Calculated properties

compound & symmetry & theory & result \\
\hline
tetragonal BaPtZnGa$_2$ & I-4m2 & BLYP & near-Fermi-level density of states (DOS, window half-width ≈ 0.2 eV) 0.534 states/eV per atom \\
tetragonal YPd$_2$Sn$_2$ & I4/mmm & DFT-LDA & formation energy per atom -0.71 eV atom⁻¹ \\